Computed values

r²SCAN gives the (110) Pb6S5Te surface (P2/m) (7.3 Å slab) an electron affinity of 3.96 eV.
r²SCAN predicts that the (11-20) ScTlGeBr6 surface (P312) (3.5 Å slab) has an electron affinity of 3.90 eV.
GGA-PBEsol predicts that the (001) SnGe surface (Pmma) (H-terminated 6.2 Å slab) has an electron affinity of 4.26 eV.
r²SCAN gives the (001) surface of Sc2Te3 (Fddd) (12.2 Å film) an electron affinity of 4.26 eV.
HSE12s gives the (110) InGaP2 surface (Pmc2_1) (10.3 Å slab) an electron affinity of 3.56 eV.
r²SCAN gives the (100) AgTeI surface (C2/m) (10.9 Å slab) an electron affinity of 5.00 eV.
GGA-PBEsol predicts that the (001) KCl3 surface (P-1) (7.6 Å slab) has an electron affinity of 4.34 eV.
SCAN gives the (11-20) surface of NaBeP (P-6m2) (14.6 Å film) an electron affinity of 3.28 eV.
HSE predicts that the (10-10) InGa3Al2N6 surface (P31m) (4.8 Å slab) has an electron affinity of 3.79 eV.
HSE predicts that Hg replacing Cd (HgCd) in a sheet of CdI2 (site fraction 1/12) has an electron affinity of 4.19 eV.
HSE12s predicts that a two-dimensional crystal of Hf2ZrTiSe8 (C2/m) (3-layer-thick film) has an electron affinity of 5.20 eV.
GGA-PBEsol predicts that the (11-20) KScSe2 surface (R-3m) (5.9 Å slab) has an electron affinity of 3.13 eV.
GGA-PBEsol gives the (100) InMnF3 surface (Ama2) (6.1 Å slab) (remark: not the ground state) an electron affinity of 3.17 eV.
r²SCAN gives the (001) UPO4Cl surface (Cmcm) (3.5 Å slab) an electron affinity of 4.85 eV.
HSEsol predicts that the (010) K2BeO2 surface (P2_1/c) (5.7 Å slab) has an electron affinity of 0.55 eV.
HSEsol predicts that a (001) thin film of NaSbS2 (~11 Å thick, outermost Na replaced by Tl) has an electron affinity of 3.81 eV.